{"formula": "CaNbO₃", "sg": "Imma, no. 74", "xc": "PBEsol+DMFT", "largest lasting moment of a d shell in the paramagnet [μB]": 0.261, "largest instantaneous moment of a d shell [μB]": 1.498, "mass enhancement of the quasiparticles": 1.306}
{"formula": "manganese sulfide", "sg": "I-4m2, no. 119", "xc": "PBEsol+DMFT", "largest lasting moment of a d shell in the paramagnet [μB]": 4.673, "largest instantaneous moment of a d shell [μB]": 4.707}
{"formula": "Y₂TaNbSi₂", "sg": "P-4m2, no. 115", "xc": "PBEsol+DMFT", "largest lasting moment of a d shell in the paramagnet [μB]": 0.122, "largest instantaneous moment of a d shell [μB]": 1.712, "mass enhancement of the quasiparticles": 1.015}
{"formula": "D019 Ti₃Sn", "sg": "P6₃/mmc, no. 194", "xc": "PBEsol+DMFT", "largest lasting moment of a d shell in the paramagnet [μB]": 0.268, "largest instantaneous moment of a d shell [μB]": 1.693, "mass enhancement of the quasiparticles": 1.298}
{"formula": "CaCoOS", "sg": "Cmc2₁, no. 36", "case": "+4.5% shear, axes [010] and [100]", "xc": "PBEsol+DMFT", "largest lasting moment of a d shell in the paramagnet [μB]": 2.781, "largest instantaneous moment of a d shell [μB]": 2.825}
{"formula": "ScHfIrRh", "sg": "F-43m", "xc": "PBEsol+DMFT", "largest lasting moment of a d shell in the paramagnet [μB]": 0.086, "largest instantaneous moment of a d shell [μB]": 1.202, "mass enhancement of the quasiparticles": 1.056}
{"formula": "MnBeZn₂O₄", "sg": "I-42m, no. 121", "xc": "PBEsol+DMFT", "largest lasting moment of a d shell in the paramagnet [μB]": 4.819, "largest instantaneous moment of a d shell [μB]": 4.837}
{"formula": "RhCu₇", "sg": "Fm-3m, no. 225", "xc": "PBEsol+DMFT", "largest lasting moment of a d shell in the paramagnet [μB]": 0.082, "largest instantaneous moment of a d shell [μB]": 1.105, "mass enhancement of the quasiparticles": 1.047}
{"formula": "KScTi₂O₆", "sg": "Imm2, no. 44", "case": "constrained to the KScHf₂O₆ lattice", "xc": "PBEsol+DMFT", "largest lasting moment of a d shell in the paramagnet [μB]": 0.000, "largest instantaneous moment of a d shell [μB]": 1.174}
{"formula": "BaSr₃Co₂Pd₂N₂", "sg": "Fmmm, no. 69", "case": "(010)-plane biaxial strain: +1%", "xc": "PBEsol+DMFT", "largest lasting moment of a d shell in the paramagnet [μB]": 1.681, "largest instantaneous moment of a d shell [μB]": 2.014}
{"formula": "cubic double perovskite Sr₂MnWO₆", "xc": "PBEsol+DMFT", "largest lasting moment of a d shell in the paramagnet [μB]": 4.770, "largest instantaneous moment of a d shell [μB]": 4.794}
{"formula": "YRhIn₂", "sg": "Cmcm, no. 63", "xc": "PBEsol+DMFT", "largest lasting moment of a d shell in the paramagnet [μB]": 0.028, "largest instantaneous moment of a d shell [μB]": 1.142, "mass enhancement of the quasiparticles": 1.023}
{"formula": "TaNb₂C₂", "sg": "P4/mbm, no. 127", "xc": "PBEsol+DMFT", "largest lasting moment of a d shell in the paramagnet [μB]": 0.074, "largest instantaneous moment of a d shell [μB]": 1.665, "mass enhancement of the quasiparticles": 1.034}
{"formula": "Mg3MnFe2Pt6", "sg": "Cmmm", "xc": "PBEsol+DMFT", "remark": "not the ground state", "largest lasting moment of a d shell in the paramagnet [μB]": 3.941, "largest instantaneous moment of a d shell [μB]": 4.042}
{"formula": "MgMn₂Hg₂Te₅", "sg": "Imm2, no. 44", "xc": "PBEsol+DMFT", "remark": "not the ground state", "largest lasting moment of a d shell in the paramagnet [μB]": 4.829, "largest instantaneous moment of a d shell [μB]": 4.847}
{"formula": "Nb₃Au", "sg": "Pm-3n, no. 223", "xc": "PBEsol+DMFT", "largest lasting moment of a d shell in the paramagnet [μB]": 0.201, "largest instantaneous moment of a d shell [μB]": 1.757, "mass enhancement of the quasiparticles": 1.164}
{"formula": "PbSc2RuO6", "sg": "R3", "xc": "PBEsol+DMFT", "largest lasting moment of a d shell in the paramagnet [μB]": 1.715, "largest instantaneous moment of a d shell [μB]": 2.066}
{"formula": "TiNb2Mn3", "sg": "P4/mmm", "case": "+1% uniaxial strain along [100], other dimensions held", "xc": "PBEsol+DMFT", "largest lasting moment of a d shell in the paramagnet [μB]": 0.258, "largest instantaneous moment of a d shell [μB]": 1.894, "mass enhancement of the quasiparticles": 1.357}
{"formula": "AuPd", "sg": "Pmmn, no. 59", "case": "constrained to the AuCu lattice", "xc": "PBEsol+DMFT", "largest lasting moment of a d shell in the paramagnet [μB]": 0.045, "largest instantaneous moment of a d shell [μB]": 0.652, "mass enhancement of the quasiparticles": 1.065}
{"formula": "SrPdAgGe₂", "sg": "F222, no. 22", "xc": "PBEsol+DMFT", "largest lasting moment of a d shell in the paramagnet [μB]": 0.016, "largest instantaneous moment of a d shell [μB]": 0.674, "mass enhancement of the quasiparticles": 1.007}
{"formula": "TaNbP2", "sg": "Pmm2", "case": "-0.75% biaxial strain in the (010) plane", "xc": "PBEsol+DMFT", "largest lasting moment of a d shell in the paramagnet [μB]": 0.051, "largest instantaneous moment of a d shell [μB]": 1.714, "mass enhancement of the quasiparticles": 1.042}
{"formula": "RhAlI6", "sg": "C2", "xc": "PBEsol+DMFT", "largest lasting moment of a d shell in the paramagnet [μB]": 0.000, "largest instantaneous moment of a d shell [μB]": 1.119}
{"formula": "TiVZn4", "sg": "P4/mmm", "xc": "PBEsol+DMFT", "largest lasting moment of a d shell in the paramagnet [μB]": 0.478, "largest instantaneous moment of a d shell [μB]": 2.031, "mass enhancement of the quasiparticles": 1.456}
{"formula": "CaCo₂SiSb", "sg": "I4mm, no. 107", "case": "(001)-plane biaxial strain: -2.4%", "xc": "PBEsol+DMFT", "largest lasting moment of a d shell in the paramagnet [μB]": 0.137, "largest instantaneous moment of a d shell [μB]": 1.360, "mass enhancement of the quasiparticles": 1.297}